DFT results

formula; symmetry; functional; remark; highest zone-center phonon [cm-1]
CoN; F-43m; vdW-DF; without LO-TO splitting; 563